Simulation summary

rhombohedral ordered K0.5Li0.5NbO3 (R3) by MACE-MPA-0 (machine-learned potential) -> volume 13.3 Å³ per atom
PdS2 (Pbca) by LDA (VWN) -> density of states within about 0.4 eV of the Fermi level 0.228 states/eV per atom